Within r2SCAN meta-GGA, trigonal AgZnAlF6 (P-31c) (at 300 K) is found to have a size of cubic forces relative to harmonic forces in per cent for classical thermal motion of 19, a percent of heat-carrying phonon scattering due to four-phonon processes of 16 and a coherence contribution to lattice thermal conductivity in percent of 21.
orthorhombic TiVO4 (Pmn21) (at 600 K) was studied in r2SCAN+U, where its size of cubic forces relative to harmonic forces in per cent for classical thermal motion equals 21, its percent of heat-carrying phonon scattering due to four-phonon processes equals 13 and its coherence contribution to lattice thermal conductivity in percent equals 15.
HfTeO5 (C2/c) (at 600 K) was studied in r2SCAN meta-GGA, where its size of cubic forces relative to harmonic forces in per cent for classical thermal motion equals 18, its percent of heat-carrying phonon scattering due to four-phonon processes equals 12 and its coherence contribution to lattice thermal conductivity in percent equals 13.
Within r2SCAN meta-GGA, rhombohedral Zn4MnSe5 (R3m) (at 300 K) is found to have a size of cubic forces relative to harmonic forces in per cent for classical thermal motion of 22, a percent of heat-carrying phonon scattering due to four-phonon processes of 18 and a coherence contribution to lattice thermal conductivity in percent of 2.